Formula; Symmetry; Case; Functional; Remark; Result
NiCd6; #166; -; DFT (LDA); -; density of states within about 0.2 eV of the Fermi energy 0.295 states/eV per atom
SrTaO3; I4/mcm; +1% uniaxial strain along [110]; WC; -; density of states within about 0.2 eV of the Fermi energy 0.243 states/eV per atom
Pt2Al3; #164; under uniaxial strain of +1.2% in the [0001] direction; DFT (r2SCAN); -; "density of states within about 0.2 eV of the Fermi energy 0.162 states/eV per atom; elastic strain energy 1.848 meV per atom; uniaxial stress (tension positive) 3.081 GPa"
NbAl6; #12; under uniaxial strain of +1.6% in the [001] direction; hybrid DFT (HSE06); -; "density of states within about 0.2 eV of the Fermi energy 0.306 states/eV per atom; elastic strain energy 2.245 meV per atom; uniaxial stress (tension positive) 2.915 GPa"
NbPtIn; P-62m; on the lattice of ZrPtIn; v2-sregTM; -; density of states within about 0.2 eV of the Fermi energy 1.226 states/eV per atom
Hf2InSi2; #71; -; DFT (r2SCAN); -; density of states within about 0.2 eV of the Fermi energy 0.361 states/eV per atom
Y2TiCu6; #191; -; DFT (PBEsol); doubtful; density of states within about 0.2 eV of the Fermi energy 0.860 states/eV per atom
Ru3CoNiAl5; P4mm; -; r²SCAN+rVV10; -; density of states within about 0.2 eV of the Fermi energy 0.508 states/eV per atom
W2FeB2; #127; under uniaxial strain of +1.5% in the [001] direction; WC; -; "density of states within about 0.2 eV of the Fermi energy 0.506 states/eV per atom; DOS spin polarization near EF -43.86 %; largest on-site spin moment 1.500 μ_B"
A15 Ta3Sn; -; -; LAK; -; density of states within about 0.2 eV of the Fermi energy 0.984 states/eV per atom
WAu2Ni2; #12; constrained to the WPt2Ni2 lattice; DFT (r2SCAN); -; density of states within about 0.2 eV of the Fermi energy 0.576 states/eV per atom
NbNi2Ag3Al2; P3m1; -; DFT (PBEsol); -; density of states within about 0.2 eV of the Fermi energy 0.524 states/eV per atom